r2SCAN gives MgCoN in P42/mmc a net magnetic moment μ of 0.00 μB per atom.